Computed values

Formula	Space group	System	Functional	Result
AuSn3Sb	P21/c	(001) surface, 11.9 Å film	DFT (PBEsol)	work function Φ 4.08 eV
CaNi$_{4}$AsP$_{2}$	P4/mmm, tetragonal	neutral antisite P on the As sublattice (PAs), 32-atom supercell, elemental reference states	MACE-MPA-0 (machine-learned potential)	E$_{form}$ -0.69 eV
Pt$_{2}$CuGa	I4/mmm, tetragonal	-	r²SCAN+SOC	formation energy per atom -0.49 eV per atom
Sc$_{4}$BiSb$_{2}$	I-42d, tetragonal	Cd replacing Sb (CdSb), 1 in every 8 substituted	DFT (r2SCAN)	substitution energy 2.04 eV
HfNbMnCo	F-43m, cubic	-	optB88-vdW	magnetic moment per atom 0.24 μ_B/atom
ScSe	P63/mmc	neutral Se vacancy (site 2 of 2), 32-atom cell, Sc-rich	SevenNet-0 (machine-learned potential)	E$_{form}$ 0.75 eV
tetragonal MnCs3H5	#140	K(Cs) defect (8-fold site), 1 in every 12 substituted	DFT (r2SCAN)	total magnetization of the cell 20 μ_B; maximum spin magnetic moment on a single atom 3.698 μ_B
LiZrPtGa(110) surface	F-43m, cubic	4.4 Å thick film	DFT (r2SCAN)	work function Φ 3.16 eV